DFT results

r²SCAN gives La2Pt4Si3Sb [P-4m2] a L* (CIELAB colour) of 74, a CIELAB a* of 2, a CIELAB b* of 3 and a CIE 1976 a,b chroma of 3.
r²SCAN gives ZnPt<sub>4</sub>Rh<sub>5</sub> [Pmmm] a L* (CIELAB colour) of 90, a CIELAB a* of 0.00, a CIELAB b* of 3 and a CIE 1976 a,b chroma of 3.
r2SCAN+rVV10 gives Y<sub>3</sub>Te<sub>4</sub> [C2/m] a L* (CIELAB colour) of 60, a CIELAB a* of -5, a CIELAB b* of -6 and a CIE 1976 a,b chroma of 8.
r²SCAN predicts that In<sub>3</sub>Pt<sub>2</sub>La<sub>3</sub> [P-62m] has a L* (CIELAB colour) of 77, a CIELAB a* of 3, a CIELAB b* of 9 and a CIE 1976 a,b chroma of 10.
r²SCAN gives Zn<sub>2</sub>Cu<sub>5</sub>Ni [P4/mmm] a L* (CIELAB colour) of 87, a CIELAB a* of 1, a CIELAB b* of 8 and a CIE 1976 a,b chroma of 8.
r²SCAN predicts that AlAg<sub>6</sub>Mg<sub>2</sub> [P4<sub>2</sub>/mnm] has a L* (CIELAB colour) of 88, a CIELAB a* of 3, a CIELAB b* of 4 and a CIE 1976 a,b chroma of 5.
r²SCAN gives ZrTi3N4 [Pm-3m] a L* (CIELAB colour) of 88, a CIELAB a* of -6, a CIELAB b* of 59 and a CIE 1976 a,b chroma of 60.
r²SCAN gives Ta<sub>2</sub>CAs [R3m] a L* (CIELAB colour) of 73, a CIELAB a* of -2, a CIELAB b* of -1 and a CIE 1976 a,b chroma of 2.